{"formula": "hcp Co", "sg": "P63/mmc", "case": "Pt substituting for Co, 1 in 36", "xc": "MACE-MPA-0 (machine-learned potential)", "substitutional energy [eV]": -0.12}
{"formula": "B2NP", "sg": "P3m1", "case": "V(B)⁰ (4-fold site), 36-atom cell, from the pure elements", "xc": "MACE-MPA-0 (machine-learned potential)", "defect formation energy [eV]": 0.75}
{"formula": "Ba2TiNbO6", "sg": "P4/mmm", "xc": "revPBE", "mean density of states in a window of roughly ±0.4 eV centred on E_F [states/eV per atom]": 0.201}
{"formula": "SbBr3", "sg": "C2/m", "case": "ultrathin sheet, 1 layer", "xc": "vdW-DF", "electron affinity [eV]": 4.65}
{"formula": "MgO", "case": "(110) film, about 10 Å thick, with Ni for the outermost Mg", "xc": "DFT-PBE", "mean nearest-neighbour (NN) spacing [Å]": 2.057, "separation of the outermost nuclei along the surface normal [Å]": 8.876, "d_NN between a substituted site and the rest of the film [Å]": 2.022}
{"formula": "Ru2Ni", "sg": "P-3m1", "xc": "DFT-PBEsol", "mean density of states in a window of roughly ±0.2 eV centred on E_F [states/eV per atom]": 1.386, "mean magnitude of the group velocity on the Fermi surface [10⁵ m/s]": 3.659}
{"formula": "LuSc2N3", "sg": "P-3m1", "xc": "PET-OMAD-S (machine-learned potential)", "B_0 [GPa]": 193}
{"formula": "TiGeO4 (0 1 0)", "sg": "Cmmm", "case": "9.8 Å film", "xc": "DFT-PBEsol", "calculated E_g [eV]": 0.57}
{"formula": "InGa5N6", "sg": "Pm", "xc": "TPSS", "V/N [Å³/atom]": 12.3}
{"formula": "ordered CuCl0.5Br0.5 (0 1 0)", "sg": "Pmc21", "case": "19.8 Å film", "xc": "SevenNet-0 (machine-learned potential)", "specific surface energy [J/m2]": -0.04}
{"formula": "Zr4AuP", "sg": "P4/mcc", "xc": "DFT-PBEsol", "calculated E_g [eV]": 0.00}
{"formula": "hexagonal Ge2Sb2Te5", "sg": "P-3m1", "case": "V(Sb)⁰, 36-atom cell", "experiment": "undoped Ge2Sb2Te5 (hexagonal, P-3m1): optical gap 0.5 eV", "xc": "rev-vdW-DF2", "calculated largest eigenvalue gap in the neighborhood of the Fermi level [eV]": 0.456, "calculated HOMO-LUMO gap [eV]": 0.000}